Computed values

compound  space group  system  method  remark  formation enthalpy [eV]
NbWMo2S8  Pmm2  neutral S vacancy (site 1 of 4), 24-atom cell, from the pure elements  rev-vdW-DF2  doubtful: it includes the strain energy of another functional's geometry  3.33
ZnAg$_3$  Pm-3m  neutral Zn on the Ag site (Zn$_{Ag}$), supercell size: 32 atoms, chemical potential limit: Ag-rich  PBEsol  -  0.10
AlB2-type YB$_2$  -  neutral O interstitial defect (O$_{i}$), supercell size: 24 atoms, chemical potential limit: Y-rich  r²SCAN+rVV10  doubtful: it includes the strain energy of another functional's geometry  -2.45
NiLaBN  P4/nmm  neutral B on the Ni site (B$_{Ni}$), 32-atom simulation cell, with respect to the elemental phases  PBE  -  1.38
IrTiO$_4$  Cmmm  neutral Ir monovacancy (V$_{Ir}$), 24-atom simulation cell, with respect to the elemental phases  SevenNet-0 (machine-learned potential)  -  3.02
Al$_6$GaP$_7$  Cm  neutral P monovacancy (V$_{P}$) (site 6 of 7), 42-atom simulation cell, with respect to the elemental phases  PBEsol  -  4.00
ordered Rb$_{1.5}$K$_{0.5}$HF  I4/mmm  neutral Rb monovacancy (V$_{Rb}$) (next to 4 F and 2 H), 32-atom simulation cell, with respect to the elemental phases  revPBE+D3(BJ)  doubtful: it includes the strain energy of another functional's geometry  3.78
CrMoW$_2$N$_4$  Cm  neutral W monovacancy (V$_{W}$) (site 2 of 2), 24-atom simulation cell, with respect to the elemental phases  RPBE  doubtful: it includes the strain energy of another functional's geometry  -1.55
Heusler AlTiNi$_2$  -  neutral Al monovacancy (V$_{Al}$), 32-atom simulation cell, with respect to the elemental phases  MACE-MPA-0 (machine-learned potential)  -  3.09
AlIn$_3$Sc$_2$N$_6$  Pm  neutral Sc monovacancy (V$_{Sc}$) (site 1 of 2), 24-atom simulation cell, with respect to the elemental phases  r2SCAN  -  8.93
ordered In$_{0.4}$Ga$_{0.6}$Sb  Cm  neutral Ga self-interstitial (Ga$_{i}$), 30-atom simulation cell, with respect to the elemental phases  r2SCAN  -  1.90
Al$_2$ScN$_3$  Immm  neutral H interstitial defect (H$_{i}$), 30-atom simulation cell, with respect to the elemental phases  MACE-MPA-0 (machine-learned potential)  -  1.21
ordered W$_{0.25}$Mo$_{0.75}$S$_{1.5}$Se$_{0.5}$  Cm  neutral Mo monovacancy (V$_{Mo}$) (site 1 of 3), 24-atom simulation cell, with respect to the elemental phases  WC  doubtful: it includes the strain energy of another functional's geometry  5.85
BiSb3Te6  Cm  neutral Te vacancy (site 4 of 6), 30-atom cell, from the pure elements  PET-OMat-S (machine-learned potential)  doubtful: it includes the strain energy of another functional's geometry  0.89
GeSi$_2$N$_4$  Imma  neutral Ge monovacancy (V$_{Ge}$), 56-atom simulation cell, with respect to the elemental phases  r²SCAN+D3(BJ)  -  7.05
InSc$_4$Y$_3$N$_8$  Pm  neutral Sc monovacancy (V$_{Sc}$) (site 3 of 4), 32-atom simulation cell, with respect to the elemental phases  MACE-MPA-0 (machine-learned potential)  -  7.37
RhLi  P-6m2  neutral Rh monovacancy (V$_{Rh}$), supercell size: 36 atoms, chemical potential limit: Li-rich  PET-MAD-S 1.6 (machine-learned potential)  -  1.35
LiMgPdSn-type CoFeVSi  -  neutral Co on the Fe site (Co$_{Fe}$), 32-atom simulation cell, with respect to the elemental phases  PBE  -  0.10
SiO$_2$  C2  neutral Si self-interstitial (Si$_{i}$), supercell size: 24 atoms, chemical potential limit: O-rich  MACE-MPA-0 (machine-learned potential)  -  11.72
alpha-GeTe  -  neutral Te monovacancy (V$_{Te}$), supercell size: 32 atoms, chemical potential limit: Ge-rich  PBE  -  2.11
ordered In$_{0.6}$Al$_{0.4}$P$_{0.4}$As$_{0.6}$  Cm  neutral As monovacancy (V$_{As}$) (site 2 of 3), 30-atom simulation cell, with respect to the elemental phases  LDA  doubtful: it includes the strain energy of another functional's geometry  3.83
Al$_3$In$_3$PAs$_5$  Pmm2  neutral As monovacancy (V$_{As}$) (site 5 of 5), 24-atom simulation cell, with respect to the elemental phases  PBE+D3  doubtful: it includes the strain energy of another functional's geometry  3.85
Au$_5$Cu$_3$  I4/mmm  neutral Au on the Cu site (Au$_{Cu}$) (next to 8 Au and 4 Cu), supercell size: 32 atoms, chemical potential limit: Au-rich  PBEsol  -  -0.13
NaLiAg2Cl4  Pmm2  neutral Ag interstitial, 32-atom cell, from the pure elements  r2SCAN  -  2.44